Calculated properties

At the DFT (PBEsol) level, Cu5Au3In intermetallic (Imm2, #44) shows a formation energy of -0.04 eV/atom.
According to DFT (PBEsol), a (100) slab of Cu3In intermetallic (I4/mmm, #139) (slab thickness = 7.6 Å) has a work function of 4.48 eV.
At the PET-OMat-S (machine-learned potential) level, NiCuIn4 intermetallic (P4/mmm, #123) shows a volume of 20.8 Å³/atom.
According to r2SCAN+D3(BJ), an ultrathin sheet of Ni5SiSe2 (I4/mmm, #139) (3L) has a mean distance to the nearest neighbour of 2.345 Å, a height between the outermost atoms of 24.03 Å and a mean spacing of the layers of 8.840 Å.
According to LAK, A15 triniobium aluminide has a density of states within about 0.4 eV of the Fermi level of 1.226 states/eV per atom.
At the DFT (r2SCAN) level, the niobium tungsten silicide NbW4Si10 (I4/mmm, #139) shows a formation energy of -0.33 eV/atom.
At the DFT (PBEsol) level, a slab cut parallel to the (100) plane of strontium iron cobalt silicide SrFeCoSi2 (roughly 12 angstroms thick) shows a lattice constant a of 3.954 Å, a lattice constant b of 10.27 Å, a mean distance to the nearest neighbour of 2.401 Å and a height between the outermost atoms of 10.29 Å.
At the PBEsol+DMFT level, a (101) slab of FeIr3Ga2 intermetallic (P4/mmm, #123) (slab thickness = 8.5 Å) shows a largest lasting moment of a d shell in the paramagnet of 2.824 μB and a largest instantaneous moment of a d shell of 2.990 μB.
At the DFT (r2SCAN) level, Ag3PTe4 (Pmn21, #31) shows a volume of 30.4 Å³/atom.
At the DFT (PBEsol) level, a (110) slab of ZnBr2 (zinc bromide) (I-42d, #122) (slab thickness = 10.2 Å) shows an electron affinity of 3.95 eV.
According to r2SCAN+rVV10, neutral rhodium on the iridium site in IrRh2Ni5 intermetallic (I4/mmm, #139) (calculated in a cell of 32 atoms) has a density of states within about 0.4 eV of the Fermi level of 1.173 states/eV per atom, a spin polarisation near the Fermi level of -44.00 %, a net spin moment of the cell of 25.56 μB and a largest spin moment on one atom of 0.987 μB.
According to DFT (LDA), the (10-10) surface of BaSr (P-3m1) (7.4 Å film) has a computed band gap of 0.00 eV.
At the r2SCAN-L level, As substituting for Ge in Cu2GeTe3 (Cm) (1 in 5) (remark: doubtful: the average over energy may be far from the value at the Fermi level itself, and can even change the other way) shows a density of states within about 0.4 eV of the Fermi level of 0.276 states/eV per atom.
According to hybrid DFT (HSE06), ruthenium-site platinum (4-fold site) in magnesium ruthenium arsenide MgRu6As4 (P-6m2, #187) (1-in-18 replacement) has a substitution energy of -0.56 eV.
According to DFT (r2SCAN), indium-site silver (site 1 of 3) in In5Sn3 intermetallic (P4/mmm, #123) (1-in-20 replacement) (remark: doubtful) has a density of states within about 0.4 eV of the Fermi level of 0.439 states/eV per atom.
At the hybrid DFT (HSE06) level, a neutral Mg vacancy in BaMg2S3 (Immm) (30-atom cell, from the pure elements) (remark: doubtful: it includes the strain energy of another functional's geometry) shows a formation energy of 6.19 eV.